First-principles data

crystal  symmetry  theory  result
Sc4Bi2PSe  P2/m  r2SCAN meta-GGA  plasma frequency 3.32 eV; root-mean-square Fermi velocity 5.03 ×10⁵ m/s; product of electrical resistivity ρ and carrier mean free path λ 23.3 ×10⁻¹⁶ Ω m²; minimum plasma frequency 2.75 eV; largest principal plasma frequency 3.61 eV; ρ × λ (best axis) 20.5 ×10⁻¹⁶ Ω m²
WNi4Pd  F-43m  r2SCAN meta-GGA  plasma frequency 3.29 eV; root-mean-square Fermi velocity 2.50 ×10⁵ m/s; product of electrical resistivity ρ and carrier mean free path λ 12.0 ×10⁻¹⁶ Ω m²; transport spin polarization 5 %